Computed values

## Mg2Cd5S5Se2 (Cm)
PET-OMat-S (machine-learned potential) results
bulk modulus B: 50 GPa

## NbAu (P4/mmm), +2% equibiaxial strain in (001), other strain components zero
HISS results
density of states within about 0.2 eV of the Fermi energy: 0.516 states/eV per atom
average band velocity magnitude at EF: 7.170 10⁵ m/s
E_strain: 18.95 meV/atom
mean in-plane stress (negative in compression): 8.247 GPa

## Pb2CuO2ClBr (I4mm)
MACE-MPA-0 (machine-learned potential) results
bulk modulus B: 26 GPa

## C4H12P10S8 (P-1)
r²SCAN+D3(BJ) results
remark: doubtful
average ε∞: 6.395
static refractive index n(0) averaged over directions: 2.529

## In4SiGeS10 (P1)
r²SCAN results
V/N: 28.0 Å³/atom

## Sc3HfCo4 (Pmmm), +0.75% biaxial strain in the (001) plane
PBEsol results
magnetic moment per atom: 0.16 Bohr magnetons per atom

## CoNiB (Aem2), under biaxial strain of +0.75% in the (100) plane
PBEsol results
remark: doubtful
spin polarization P close to the Fermi level: -22.41 %

## TiNbGe2Si2 (C2)
PBEsol results
density of states within about 0.2 eV of the Fermi energy: 0.285 states/eV per atom

## LaIrIn2 (Cmcm)
r²SCAN results
D_calc: 9.515 g/cm^3
average nearest-neighbor distance ⟨dNN⟩: 2.824 Å
lattice parameter a: 4.077 Å
length of lattice vector b: 20.93 Å
c-axis length: 4.588 Å
In-site bond distance averaged over the first neighbor shell: 2.778 Å

## HfS2 (R-3m)
rev-vdW-DF2 results
polycrystalline shear modulus in the Voigt-Reuss-Hill approximation: 22.20 GPa
polycrystalline Young's modulus (Hill): 55.79 GPa
C11: 142.2 GPa
C12: 28.15 GPa
C13: 9.34 GPa

## Fe4IrRhSi2 (P-4m2)
PET-OMat-S (machine-learned potential) results
C44: 91.46 GPa
Poisson's ratio νH in the Hill approximation: 0.344
isotropic aggregate VP: 5.603 km s⁻¹
shear sound speed (polycrystalline): 2.736 km s⁻¹
ΘD (elastic): 396.4 K

## Ru3CuCo3 (R3m)
MACE-MPA-0 (machine-learned potential) results
polycrystalline shear modulus in the Voigt-Reuss-Hill approximation: 108.1 GPa
polycrystalline Young's modulus (Hill): 280.1 GPa
C11: 417.7 GPa
C12: 171.1 GPa
C13: 129.7 GPa
C33: 369.4 GPa

## CdGa3 (Cmmm)
r²SCAN+D4 results
density of states within about 0.2 eV of the Fermi energy: 0.342 states/eV per atom

## Ta6Te3S (Amm2), at 4 gigapascals
MGGAC results
remark: doubtful
density of states within about 0.2 eV of the Fermi energy: 0.587 states/eV per atom

## CsCl-type PtTi, at 16 gigapascals
HSE03 results
density of states within about 0.2 eV of the Fermi energy: 0.946 states/eV per atom
average band velocity magnitude at EF: 5.280 10⁵ m/s

## PdPbF6 (R-3m)
LDA (VWN) results
theoretical bandgap: 1.27 eV